DFT results

Cd₃I₃P [Pm, no. 6] / r²SCAN / bulk modulus: 20 GPa
La3RuAg [Cmcm] / r²SCAN+rVV10 / bulk modulus: 41 GPa
CuMn2O4 [P4332] / r²SCAN+U / bulk modulus: 160 GPa; vs lab value: CuMn2O4 (Fd-3m): bulk modulus = 198 GPa
Nb₂PS₁₀ [P2₁2₁2, no. 18] / r²SCAN+D4 / bulk modulus: 15 GPa
BaAlBO4 [R3] / r²SCAN / bulk modulus: 106 GPa
In3AsS2 [Pmn21] / r²SCAN+rVV10 / bulk modulus: 32 GPa
CrMn₅O₈ [C2/m, no. 12] / r²SCAN / bulk modulus: 163 GPa
Mg₂O₈W₃ [P6₃mc, no. 186] / r²SCAN+U / bulk modulus: 185 GPa
Ba₄InO₈Ta [Cmmm, no. 65] / r²SCAN / bulk modulus: 111 GPa
strontium peroxide [I4/mmm, no. 139] / r²SCAN+rVV10 / bulk modulus: 92 GPa
PdV [P4/mmm, no. 123] / PBEsol / bulk modulus: 223 GPa
Co₆Fe₅Si [Immm, no. 71] / r²SCAN / bulk modulus: 204 GPa
Nd11Ru4In9 [Cmmm] / r²SCAN / bulk modulus: 63 GPa
barium hexafluorostannate [R3̄, no. 148] / r²SCAN+rVV10 / bulk modulus: 50 GPa
BeLi₂S₄Si [I4̄, no. 82] / r²SCAN / bulk modulus: 54 GPa
AgInTe₄Zn₂ [I4̄2m, no. 121] / r²SCAN+rVV10 / bulk modulus: 48 GPa